DFT results

LDA gives orthorhombic NbPtCu2Ni2 (Imm2) (remark: doubtful: it includes the strain energy of another functional's geometry) an enthalpy of mixing ΔH_mix from the F-43m end members NbPtCu4 and NbPtNi4 of 4.288 meV/atom.
r2SCAN gives NbPtCuNi3 (R3m) an enthalpy of mixing ΔH_mix from the F-43m end members NbPtCu4 and NbPtNi4 of -2.036 meV/atom.